| compound | symmetry | system | theory | remark | result | lab value |
|---|---|---|---|---|---|---|
| wurtzite MgSe | P63mc | -3% biaxial strain in the (10-10) plane | PBEsol | without LO-TO splitting | highest optical phonon frequency at Γ 294 cm-1 | - |
| rhombohedral Mg3ZnSTe3 | R3m | - | r²SCAN+D3(BJ)-ATM | - | volume per atom 29.1 Å³ per atom | - |
| Ir6Ge2Si | P-6 | - | r²SCAN | - | volume per atom 14.6 Å³ per atom | - |
| L21 MnCo2Si | - | +1.5% biaxial strain in the (110) plane | PBEsol | - | density of states within about 0.2 eV of the Fermi energy 0.311 states/eV per atom; mean Fermi velocity ⟨vF⟩ 5.013 10⁵ m/s; spin polarisation in the vicinity of the Fermi level 98.79 %; maximum local spin moment 2.933 μ_B; energy difference ΔE with respect to the unstrained lattice 6.733 meV per atom; mean in-plane stress σ∥ (positive = tensile) 6.486 GPa | unstrained MnCo2Si (Heusler, Fm-3m): ordered moment = 3.57 μB (for Mn) |